r²SCAN+rVV10 run on amorphous SiO₂ dried to 1.4 free OH per nm², with strained Si atoms exposed, reaction SiH3Me → SiH2Me* + H* (opening one of the surface's Si-O bonds; SiH3Me = methylsilane), slab cell with a surface area of 1.45 nm² (remark: one patch of a glass that a learned potential made; the slab has a lower form) finished: dTS(Si–O) of the bond formed in the reaction = 2.12 Å, dTS(H–Si) of the bond formed in the reaction = 1.62 Å, dTS(Si–H) of the bond cleaved in the reaction = 1.63 Å, dTS(O–Si) of the bond cleaved in the reaction = 1.85 Å, lower limit of the transition-state imaginary frequency = 150 cm-1, zero-point correction to the TS energy referenced to the separated reactants = 0.08 eV
r²SCAN+rVV10 run on Si(110), with one H on each top Si atom, etch step (*Si)(*SiH)2SiF + H2O(g) → (*Si)(*SiH)SiF(OH) + *SiH2 (H2O breaking the Si-Si chain bond), 1.25 nm² cell finished: Si-O distance at the transition state (a bond that the reaction forms) = 1.78 Å, Si-H distance at the transition state (a bond that the reaction forms) = 1.77 Å, scissile O–H bond length in the transition structure = 1.19 Å, TS bond distance of the Si–Si bond cleaved in the reaction = 2.99 Å, TS imaginary frequency (lower bound) = 1001 cm-1